According to r²SCAN+rVV10, the (100) surface of NiRhMg4 (I422) (film 6.2 angstroms in thickness) has a work function of 3.49 eV. According to HSE06+D3(BJ), a sheet of PdCuBr6 (C2/m) (1 layer) has a calculated band gap of 1.33 eV. According to BEEF-vdW, a neutral boron interstitial in Pd6Ba2BSb (C2/m) (supercell size: 30 atoms, reference: pure elements) (remark: doubtful: it includes the strain energy of another functional's geometry) has a formation energy of 1.19 eV. At the PBEsol level, an aluminum atom occupying a gallium lattice site in GaB4P5 (R3m) (sublattice concentration 1/4) shows a substitution energy of -0.25 eV.